DFT results

Compound; Space group; Method; E_f [eV/atom]
Hf6ZnBi2; P-62m; WC; -0.24